Simulation summary

DFT-PBEsol run on Sr2TiRuO6 (I4/m) finished: magnetic moment per atom = 0.20 μ_B/atom
DFT-PBE run on AlAgCoAs (Pm), -0.75% biaxial strain in the (001) plane finished: distance from Ag to its farthest first-shell neighbor = 3.081 Å, strain perpendicular to the (001) plane = 0.837 %